DFT results

Task: estimate the r2SCAN meta-GGA result for Sn replacing Cu at the (112)[1-10] STGB in θ-CuAl<sub>2</sub> (optimal segregation site, A = 0.83 nm² per solute atom).
Answer: shortest Sn-Cu distance from the solute 2.57 Å, shortest Sn-Al distance from the solute 2.67 Å and Voronoi volume of the Sn solute 17.3 Å³